DFT results

| compound | space group | system | theory | remark | E<sub>vac</sub> − E<sub>VBM</sub> [eV] |
|---|---|---|---|---|---|
| MgZn<sub>2</sub>S<sub>2</sub>Te(100) surface | Imm2, orthorhombic | 10.0 Å film | HSE | - | 5.70 |
| InAl<sub>3</sub>AsSb<sub>3</sub>(010) surface | Cm, monoclinic | 6.5 Å film | LDA | - | 5.15 |
| KAsF<sub>6</sub>(010) surface | C2/m, monoclinic | 3.8 Å film | GGA-PBEsol | - | 9.31 |
| BaCu2S2 | Pnma | (001) surface, 20.4 Å film | r²SCAN | - | 2.82 |
| UB2O6 | - | Zn substituting for B in a sheet, 1 in 6 | r²SCAN | doubtful | 8.01 |
| CsRhSe<sub>2</sub>(11-20) surface | P-3m1, trigonal | 7.7 Å film | vdW-DF2 | - | 3.54 |
| Ca2CdO3 | Immm | (001) surface, 15.0 Å film | r²SCAN | - | 3.49 |
| NaCuF<sub>3</sub>(100) surface | Pnma, orthorhombic | 11.1 Å film | HSE | - | 8.44 |
| Ca<sub>2</sub>PF(010) surface | Pmmn, orthorhombic | 10.6 Å film | MGGAC | - | 2.23 |
| Sc3AlN4 | Pmmn | (010) surface, 11.1 Å film | vdW-DF-C09 | - | 3.70 |
| WMo4S4Se6 | - | Te substituting for Se (site 1 of 6) in a sheet, 1 in 12 | optB86b-vdW | doubtful | 5.80 |
| CsRbLa<sub>2</sub>O<sub>4</sub>(11-20) surface | P-6m2, hexagonal | 7.4 Å film | HSEsol | - | 3.46 |